DFT results

Ca<sub>2</sub>Rh (I4/mmm) / DFT-HSE06 (remark: doubtful) / mean Fermi velocity 8.410 10⁵ m/s